We ran HSE06 on r²SCAN+rVV10 geometries on a free-standing Hf$_{0.5}$Zr$_{0.5}$O$_2$ slab (parent phase: monoclinic P21/c, orientation: (001), cation layers: 2) (cations ordered in alternating Hf and Zr planes, 2 H$_2$O per surface, in-plane cell area 27 Å²) (remark: the same calculation in r2SCAN+rVV10 missed its lab check) and found that its surface energy σ (mean of both faces, relative to the crystal and free H2O at 0 K) is 0.0 J/m^2 and its [E(slab + n H$_2$O) − E(bare slab) − n E(H$_2$O)]/n is -1.431 eV.
We ran one-shot HSE06 on r²SCAN+rVV10 orbitals and geometries on the 6-cation-layer rutile (P42/mnm) TiO$_2$(100) slab in vacuum (pristine surfaces, ε$_{biaxial}$ = -2%) (remark: not checked against measurements) and found that its surface energy σ (mean of both faces, relative to the equally strained crystal) is 0.8 J/m^2.
We ran r²SCAN on r²SCAN+rVV10 geometries on a free-standing (101) slab of polar orthorhombic (Pca21) ZrO$_2$ with 8 cation layers (c as polar axis, positive polar surface functionalized with NH$_2$⁻ and negative one with H⁺, areal density 1 per 37 Å² each) (remark: not checked against measurements) and found that its surface energy σ (mean of both faces, relative to the crystal and free NH3 at 0 K) is 1.4 J/m^2, its relative energy (references: bulk monoclinic P21/c and free NH$_3$, 0 K) is 443.5 meV per cation, its relative energy of the parent bulk polymorph, referenced to bulk monoclinic P21/c is 50.0 meV per cation and its reaction energy relative to the bare film per pair of charges added to the surfaces, with uptake of NH$_3$ (negative if favorable) is -2.503 eV.
When the 3-cation-layer α-Al$_2$O$_3$(11$\bar{2}$0) slab (corundum, R$\bar{3}$c) in vacuum (orientation given in the axes of a 4.8 × 4.8 × 13.0 Å cell, both faces clean) is calculated with HSE06 on r²SCAN+rVV10 geometries (remark: not checked against measurements; it may have no barrier to the lower form; only metastable), the surface energy σ (mean of both faces) is 2.1 J/m^2, the energy relative to the bulk α (corundum, R-3c) phase is 772.0 meV per cation and the abs. face-to-face vacuum-level offset is 0.00 eV.